## (101) face of alpha-cristobalite SiO2 carrying 4.9 hydroxyls per square nanometre as single silanols, C atom (in C2H7HfO3; bonded to 3 H and O; one of 2 alike) of the adsorbed product of the step O-Hf(OMe)3* + H2O → O-Hf(OH)(OMe)2* + MeOH (earlier: Hf(OMe)4 monomer binds at O-H and loses OMe as MeOH), surface coverage 0.61 nm⁻²
r2SCAN on r2SCAN+rVV10 geometries results
remark: the product may have lower forms
Bader charge on C in the ground state: 0.60 e
net Bader charge of the core-ionized carbon atom, core-hole charge included: -0.53 e
adsorbate's uptake of Bader electrons in response to core ionisation (overstates the charge transfer): 0.09
max–min spread in initial-state C 1s chemical shifts among like atoms: 0.16 eV

## amorphous InGaZnO_x (In/Ga/Zn molar ratio 1/3/6), O atom (neighbours Ga at 1.79 Å (which has 4 O), Zn at 1.97 Å (4 O), Zn at 1.97 Å (5 O); 2.46 Å from the defect) at interstitial H (charge 0; as H on metal; nearest metals Ga at 1.8 Å, Ga at 2.5 Å, Zn at 2.7 Å, Zn at 3.1 Å and Zn at 3.3 Å)
HSE06 on r2SCAN geometries results
remark: a learned potential made the glass; this form is never the stable one in HSE06
site-projected s spin magnetisation (PAW sphere): 0.002 electrons
α minus β p-electron population in the atom's PAW sphere: 0.055 electrons

## an extra F atom in amorphous MoN, in one cell, at the most stable site, with nearby atoms Mo 2.12, Mo 2.13, Mo 2.30 Å away, without zero-point energy
PBEsol on rescaled r2SCAN geometries results
remark: not checked against measurements; a most stable site has a host atom moved to another place, and a lower one may have been missed; a learned potential made the glass
incorporation energy per atom at the most stable site (F2 gas reference): -2.52 eV

## CaF2(111) surface, ligand transfer F* + Al(CH3)3 → CH3* + AlF(CH3)2, which hands CH3 to a top Ca atom (originally bonded to 7 F), simulation cell with a 1.52 nm² cross-section parallel to the surface
rev-vdW-DF2//r2SCAN+rVV10 results
remark: not checked against measurements; the ligand ends on another atom
reaction energy ΔE = E(separated products) − E(separated reactants): 1.07 eV

## the gas-phase dissociative ionization e⁻ + BH2(CF3) → BH(CF3) + H⁺ + 2 e⁻
CCSD(T)//ωB97X-D3(BJ) results
remark: not checked against measurements
thermochemical threshold E_th(0 K): 18.16 eV

## hydrogen-covered germanium (111) surface, reaction BCl3(g) + H* → BCl2* + HCl(g) (exchange with a surface group; the two bonds swap partners) at a surface Ge atom, cell cross-section 1.25 nm² parallel to the surface
transition-state theory on ωB97M-V//r2SCAN+rVV10 with a CCSD(T) cluster correction results
remark: not checked against measurements
log10 of the reaction rate per free site in s⁻¹ from the gas at 1 Torr and 300 °C: -9.8
log10 of the reaction rate per free site in s⁻¹ from the gas at 1 Torr and 400 °C: -8.0
log10 of the reaction rate per free site in s⁻¹ from the gas at 1 Torr and 500 °C: -6.6

## aqueous-phase Si-O bond scission by H3PO4 in the SiGe oxide model cluster SiF3-OGe(OH)3, 3 extra explicit H2O, [etchant] = 1 M, associative pathway
ωB97M-V/SMD//B3LYP-D4 results
remark: this method missed its lab check
G_rel of the 4th intermediate (adduct, 25 °C, separated reactants as reference): 26.2 kJ/mol
free-energy difference at 25 °C (fifth transition state, with Si–O cleavage, minus separated reactants): 36.8 kJ/mol
product-complex free energy at 25 °C, referenced to the free reactants: 25.4 kJ/mol

## an extra Al atom in amorphous WO3, charge +3, mean over cells
RPA on r2SCAN's orbitals results
remark: not checked against measurements; a learned potential made the glass; a lower path may be missing; from 1 of 2 cells
E_m − E_m(r2SCAN) for migration 10 Å from the lowest site: -0.02 eV